Computed values

unimolecular decomposition of the free TiF(OH)$_3$ cation to F + Ti(OH)$_3$⁺ / ωB97M-V//ωB97X-D3(BJ) (remark: not checked against measurements) / 0 K dissociation energy 2.26 eV
splitting of Si(OH)$_3$-OH at its Si-O bond by HF$_2$⁻ dissolved in water, no further explicit waters, etchant at 1 mol/L, associative path / ωB97M-V/SMD//B3LYP-D4 (remark: this method missed its lab check; with so few waters the separated reactants lie too high, so the etchant seems too reactive) / contribution of the gas-phase electronic energy to Δ‡G at T = 25 °C 40.0 kJ mol⁻¹ / continuum solvation term of the activation Gibbs energy ΔG‡ at 25 °C -13.3 kJ mol⁻¹ / zero-point energy contribution to the Gibbs free energy of activation at 25 °C 4.8 kJ mol⁻¹ / ΔH$_{therm}$ contribution to ΔG‡(25 °C) -1.5 kJ mol⁻¹ / −TΔS‡ at 25 °C 4.9 kJ mol⁻¹
reaction Rh(cod)(Cp)* + O* → Rh(cyclo[CCHCHCHCH])(cod)* + OH* on Rh(111), cod: 1,5-cyclooctadiene / RPBE//rev-vdW-DF2 (remark: this method puts whole depositions too far uphill) / ΔE of reaction with adsorbates at infinite separation -0.75 eV
low-density amorphous structure of InGaZnO$_4$ at 5.53 grams per cubic centimetre, O atom (bonded to 1 In and 2 Ga; 3.07 Å from the defect) (the higher in shift of 2 such) at an O vacancy (charge 0; the missing O was bonded to 1 Ga and 2 Zn; nearest metals Ga at 1.4 Å, Zn at 1.8 Å, Ga at 2.9 Å, Zn at 3.1 Å and Ga at 3.8 Å) / r2SCAN (remark: not checked against measurements; a learned potential made the glass; with the core hole its sign may differ) / initial-state O 1s core-level shift (CLS) from the mean O binding energy in the defect-free film 0.06 eV / O 1s binding energy shift in the initial-state approximation, relative to the same atom without the defect -0.41 eV
silanol-terminated SiO$_2$(101) in the α-cristobalite structure, α$_{OH}$ = 4.9 OH/nm² (single silanols only), reaction O-Zr(NMe2)3* + H2O + H2O → O-Zr(NMe2)2(OH)* + HNMe2 + H2O (co-reactant's ligand exchange; following O-H* + Zr(NMe2)4 → O-Zr(NMe2)3* + HNMe2; the grafted Zr is bonded to one O and one OH of the surface), lateral cell area of 1.63 nm² / r2SCAN+rVV10 / bond distance of the new Zr-O bond in the product state 1.99 angstrom
Ni$_2$Al$_3$ (P$\bar{3}$m1), aluminum-site cobalt, 1a sublattice of Al / RPBE + defect scattering theory (remark: not checked against measurements; the functionals differ widely) / direction-averaged residual resistivity per atomic percent in the dilute limit 15.3 μΩ cm per at.%
bare Ru(0001), TiBr4 adsorbed, 1.01 nm² cell, gas at 10 Pa / transition-state theory on rev-vdW-DF2//r2SCAN+rVV10 (remark: this method missed its lab check on desorption; the adsorbed molecule has a nearly broken bond) / base-10 logarithm of the equilibrium fractional coverage of the intact adsorbate at 250 °C, without reactions 0.0
Ru_W in a-Ru$_{46}$W$_{28}$N$_{26}$, unweighted average over sites / RPBE on r2SCAN geometries (remark: not checked against measurements; a learned potential made the glass; only 2 sites gave a value) / substitution energy with bulk Ru and bulk W as reference states 0.83 eV
gaseous CuF, 10 Pa in N$_2$ carrier gas at 100 Pa / unimolecular rate theory on ωB97M-V//PBE0-D3(BJ) (remark: this method missed its lab check on main-group rates) / log₁₀ k$_{uni}$,tot (s⁻¹), upper bound for one-step decomposition at T = 100 °C -50.5 / log₁₀ k$_{uni}$,tot (s⁻¹), upper bound for one-step decomposition at T = 200 °C -38.4 / log₁₀ k$_{uni}$,tot (s⁻¹), upper bound for one-step decomposition at T = 300 °C -30.6 / log₁₀ k$_{uni}$,tot (s⁻¹), upper bound for one-step decomposition at T = 400 °C -25.0
Lu-doped wurtzite AlN with Lu on 4.17% of cation sites, cell and ions relaxed to zero stress, one Al$_{46}$Lu$_2$N$_{48}$ SQS cell, single ferroelectric domain / PBEsol (remark: the same calculation in r2SCAN+rVV10 missed its lab check) / piezoelectric strain constant d$_{33}$ 7.0 pm/V / piezoelectric strain constant d$_{31}$ -2.9 pm/V / piezoelectric strain constant d$_{15}$ -3.3 pm/V / thin-film piezoelectric coefficient d33,f along c, substrate-clamped 5.02 pm/V
amorphous In-Ga-Zn oxide (In:Ga:Zn = 5:1:3), O atom (bonded to 2 In and 1 Ga; 2.85 Å from the defect) at an O vacancy (charge +2; the missing O was bonded to 2 In and 1 Zn; nearest metals Zn at 2.2 Å, In at 2.3 Å, In at 2.7 Å, Zn at 3.2 Å and In at 3.3 Å) / LAK on r2SCAN geometries (remark: such values missed their lab check; a learned potential made the glass) / ¹⁷O QCC (C_Q) 4.76 MHz
In-Ga-O in the amorphous phase (In:Ga at. ratio 1:1), Ga atom (bonded to 4 O; 3.43 Å from the defect) at interstitial H (charge +1; as a hydroxyl; nearest metals Ga at 2.5 Å, Ga at 2.6 Å, In at 2.7 Å, In at 3.0 Å and In at 3.0 Å) / r2SCAN (remark: such values missed their lab check; a learned potential made the glass) / ⁷¹Ga QCC (C_Q) 16.1 MHz / electric field gradient asymmetry parameter 0.31
gaseous Al(NCO), name: (isocyanato)aluminium / ωB97M-V//ωB97X-D3(BJ) / cation relaxation energy (E$_{relaxed}$ − E$_{neutral}$ geometry) -0.24 eV
CH$_3$N* → CH$_2$N* + H* on the Al-terminated Al$_3$Ta(110) surface / optB88-vdW//rev-vdW-DF2 (remark: the same calculation in rev-vdW-DF2 missed its lab check) / activation energy from the adsorbed reactant 1.30 eV
Si dangling bond (backed by two O and one Ge) near the interface of SiO2 on Ge(001), 1.1 Å into the amorphous SiO2 from interface 2, total charge +1, reaction: Si-H + H in a bond of the channel → bare Si + H2 / HSE06 (remark: one path at one site in one model; the bonds that change differ from those named; more than one step, with one saddle converged; this method missed its lab check) / E$_{TS}$ − [E(DB⁰) + E(H$_2$, gas) + E(h⁺ at Ge VBM)] 1.14 eV
amorphous Al$_2$O$_3$ with 7.2×10¹⁴ OH/cm², reaction O-H* + PCl3 → O-PCl2* + HCl, lateral cell area 1.11 nm², under 10 Pa of gas / transition-state theory on r2SCAN+rVV10 (remark: this method missed its lab check on sticking probabilities; a lower path may exist; one patch of a glass that a learned potential made; other bonds change too; the slab has a lower form) / log10 k$_r$ (reverse reaction, k$_r$ in s⁻¹) at 250 °C -6.0 / log10 of the reaction probability at 250 °C -6.5